Computed values

r2SCAN+rVV10 run on Bi2TeSI2 (Pm, #6) finished: effective electron mass in the b direction = 0.21 m0, electron effective mass at 11° from the a axis = 0.26 m0, effective electron mass at 11° to the ab-plane normal = 1.7 m0
r2SCAN+rVV10 run on NaYPuBr6 (P-31c, #163) finished: electron effective mass in the ab plane = 0.86 m0, c-axis electron effective mass = 4.3 m0
r2SCAN+rVV10 run on Cs3K2AuSb2 (R-3m, #166) finished: electron effective mass in the ab plane = 0.66 m0, c-axis electron effective mass = 0.46 m0
r2SCAN run on Ac2ONF (P3m1, #156) finished: electron effective mass in the ab plane = 0.34 m0, c-axis electron effective mass = 0.38 m0
r2SCAN+U run on BaCo2Sn4O11 (C2/c, #15) finished: electron effective mass at 20° from the a axis = 0.29 m0, effective electron mass in the b direction = 0.30 m0, me* (3° from [10−1]) = 0.31 m0
r2SCAN run on SrIn2SnO6 (R-3, #148) finished: electron effective mass in the ab plane = 0.32 m0, c-axis electron effective mass = 0.45 m0
r2SCAN run on K5TcO4Cl2 (Amm2, #38) finished: effective electron mass in the b direction = 3.4 m0, c-axis electron effective mass = 4.0 m0, conduction-band effective mass along a = 4.8 m0
r2SCAN+rVV10 run on C16H13ClN2S (P-1) finished: me* (4° from [1−10]) = 6.8 m0, me* (2° from [110]) = 32 m0
r2SCAN+U run on Cu2Fe3Sb(PO4)6 (P1) finished: effective mass of electrons (20° from the normal to the a–c plane) = 11 m0, electron effective mass at 9° from the a axis = 18 m0
r2SCAN+rVV10 run on Rb2CrSe2 (Ibam, #72) finished: c-axis electron effective mass = 4.4 m0, conduction-band effective mass along a = 16 m0
r2SCAN+rVV10 run on Ra4Te3Se (Cmmm, #65) finished: c-axis electron effective mass = 0.40 m0, conduction-band effective mass along a = 0.40 m0, effective electron mass in the b direction = 0.45 m0
r2SCAN+U run on Ag5CoF8 (I-4, #82) finished: electron effective mass in the ab plane = 9.5 m0
r2SCAN run on braggite (PdPt3S4) finished: electron effective mass in the ab plane = 0.57 m0, c-axis electron effective mass = 1.4 m0
r2SCAN run on SrRhAsO6 (P312, #149) finished: electron effective mass in the ab plane = 9.2 m0
r2SCAN+rVV10 run on BiSbSe3 (Pnma) finished: effective electron mass in the b direction = 0.13 m0, conduction-band effective mass along a = 0.31 m0, c-axis electron effective mass = 0.89 m0
r2SCAN run on CaMoON2 (P1, #1) finished: electron effective mass at 5° from the a axis = 0.42 m0, me* (4° from [1−1−1]) = 0.79 m0, effective mass of electrons (27° from the normal to the a–c plane) = 10 m0
r2SCAN+rVV10 run on C12H20N6O2 (P-1, #2) finished: effective electron mass along a direction 11° from [010] = 1.2 m0, effective mass of electrons at an angle of 14° to the crystallographic c axis = 4.6 m0, CB effective mass me* at 8° from the a* direction = 11 m0
r2SCAN+rVV10 run on Cs2RbH3 (P-3m1, #164) finished: electron effective mass in the ab plane = 0.46 m0, c-axis electron effective mass = 0.57 m0
r2SCAN+rVV10 run on Na2ZnHf2Se6 (C2/m, #12) finished: electron effective mass at 6° from the a axis = 0.45 m0, effective electron mass in the b direction = 0.52 m0, effective electron mass at 6° to the ab-plane normal = 4.5 m0
r2SCAN+rVV10 run on C2H6CuISe (P21/c) finished: electron effective mass at 15° from the a axis = 0.54 m0, effective electron mass in the b direction = 1.1 m0, effective electron mass at 15° to the ab-plane normal = 3.1 m0
r2SCAN run on calcium dialuminate (Pmn2_1, #31) finished: effective electron mass in the b direction = 0.45 m0, conduction-band effective mass along a = 0.47 m0, c-axis electron effective mass = 0.48 m0
r2SCAN run on SrRhTeO6 (P312, #149) finished: electron effective mass in the ab plane = 6.1 m0, c-axis electron effective mass = 23 m0
r2SCAN+rVV10 run on C20H8F6O6 (P-1, #2) finished: me* (3° from [110]) = 3.4 m0, me* (17° from [1−10]) = 33 m0
r2SCAN+rVV10 run on C11H10ClNO2S (P-1) finished: conduction-band effective mass along a = 2.8 m0, effective mass of electrons (8° from the normal to the a–c plane) = 12 m0
r2SCAN+rVV10 run on Cs2KSr2Cl7 (I4/mmm, #139) finished: electron effective mass in the ab plane = 0.45 m0, c-axis electron effective mass = 0.49 m0
r2SCAN+rVV10 run on Ba8As4Br3Cl (R-3m, #166) finished: electron effective mass in the ab plane = 0.48 m0, c-axis electron effective mass = 0.45 m0
r2SCAN run on zinc orthoborate (P-1, #2) finished: me* (12° from [10−1]) = 0.45 m0, me* perpendicular to that axis = 0.46 m0
r2SCAN run on KO4H4F (Pbca, #61) finished: effective electron mass in the b direction = 1.8 m0, c-axis electron effective mass = 4.2 m0, conduction-band effective mass along a = 6.8 m0
r2SCAN run on Na3Sc2InSe6 (C2/m, #12) finished: electron effective mass at 2° from the a axis = 0.49 m0, effective electron mass in the b direction = 0.50 m0, effective electron mass at 2° to the ab-plane normal = 6.5 m0
r2SCAN+rVV10 run on C4H6ClLiO6 (P-1, #2) finished: electron effective mass at 5° from the a axis = 2.4 m0, effective mass of electrons (5° from the normal to the a–c plane) = 14 m0
r2SCAN run on BaCaZr8(PO4)12 (P-1, #2) finished: effective electron mass along a direction 22° from [010] = 6.9 m0, me* (11° from [011]) = 25 m0
r2SCAN+U run on RbBaUO4 (I4mm, #107) finished: electron effective mass in the ab plane = 2.1 m0, c-axis electron effective mass = 21 m0